Computed values

slab of Pca2_1 Hf₀.₅Zr₀.₅O₂(111) in contact on both sides with the (111) surface of short-circuited platinum electrodes, 6 cation planes thick, ordered alloy, fcc Pt strained to fit the film, abrupt single-domain model, polarization counted from cubic fluorite, with 1/2 O added and 1/2 H added for each outermost cation at its top interface, polarized toward the top interface
functional: RPBE on r2SCAN+rVV10 geometries
remark: not checked against measurements; an electrode reconstructed
out-of-plane electric field in the film (negative if it opposes the polarization): 1.6 MV/cm